Simulation summary

PBE+D3(BJ) gives a neutral sulfur interstitial in WNbSSe3 [P3m1] (relative to the pure elements, supercell of 24 atoms) a defect formation energy of 1.9 eV.

GGA-PBEsol gives a lead atom occupying a gallium lattice site (site 3 of 3) in Al3Ga3P2As4 [P3m1] (1 out of 9) (remark: doubtful) a total spin moment per cell of 0.250 μB and a largest single-site spin moment (m_max) of 0.030 μB.

PET-OMat-S (machine-learned potential) gives Nb2CN [Imm2] a volume of 11 A^3/atom.

r2SCAN+rVV10 gives the MnCaSi (100) surface [P4/nmm] (film thickness 9.7 Å) a net magnetization of 0.9 μ_B/atom.

GGA-PBE predicts that V substituting for Zr in Zr3O [P6322] (1 in 18) (remark: doubtful: it includes the strain energy of another functional's geometry) has a substitutional energy of 1.2 eV.

GGA-PBE predicts that a neutral osmium-site vacancy (6-fold site) in Os2Zr [P6_3/mmc] (36-atom simulation cell) has an electronic density of states near the Fermi level (within about 0.4 eV) of 0.920 states/eV per atom.

GGA-PBE predicts that Ga3PAsSb [P3m1] has a bulk modulus of 57 GPa.

SCAN predicts that neutral antisite sulfur on the selenium sublattice in a sheet of GaTlSSe (relative to the pure elements, supercell of 36 atoms) (remark: doubtful: it includes the strain energy of another functional's geometry) has a defect formation energy of -0.1 eV.

PBE+D3 gives the (11-20) surface of InGaPSb [R3m] (4.2 Å film) a conduction band minimum below the vacuum level of 3.8 eV.

PET-OMat-S (machine-learned potential) predicts that a neutral Ca vacancy in CaF2 [Fm-3m] (24-atom cell, Ca-rich) has a defect formation energy of 13.5 eV.

PW91 gives the MoWGeSi3 (110) surface [P4mm] (film thickness 4.6 Å) a work function φ of 4.4 eV.

PBE+D3(BJ) gives a neutral selenium-site vacancy (site 2 of 3) in Ga2In2Se3Te [P3m1] (biaxially strained by -3% in the (0001) plane (ordered-cell indices), supercell of 32 atoms, chemical potentials of the pure elements) a defect formation energy of 1.9 eV.